Simulation summary

crystal, system, method, remark, result
bare ruthenium(0001), "reaction [C6H6N]* + Ru(dmbd)(CO)3 → [C6H6N]Ru(dmbd)(CO)2* + CO (Ru(dmbd)(CO)3 = tricarbonyl(2,3-dimethylbutadiene)ruthenium) at a full inhibitor layer of aniline (bound by aniline → C6H6N* + ½ H2; 1.9 per nm²), surface cell area 1.57 nm²", rev-vdW-DF2//r2SCAN+rVV10, not checked against measurements, reaction energy (from the separated reactants to the adsorbed products) -1.62 eV; reaction energy (from the separated reactants to the separated products) 0.42 eV
the reaction Mo(CH2CHCH2)Cp(CO)2* → Mo(cyclo[CCHCHCHCH])(CH2CHCH2)(CO)2* + H* on Mo(111), -, r2SCAN+rVV10//rev-vdW-DF2, this method puts whole depositions too far uphill, reaction energy (each species adsorbed separately) -1.12 eV